Simulation summary

When the 96 O atoms in amorphous InGaZnO4 (defect-free, quenched sample 3) is calculated with DFT-r2SCAN (remark: such values missed their lab check; a learned potential made the glass), the mean size of the quadrupole coupling C_Q of ¹⁷O (over all) is 3.80 MHz, the mean size of the quadrupole coupling C_Q of ¹⁷O (over the 48 bonded to 3 metals) is 5.03 MHz and the mean size of the quadrupole coupling C_Q of ¹⁷O (over the 48 bonded to 4 metals) is 2.56 MHz.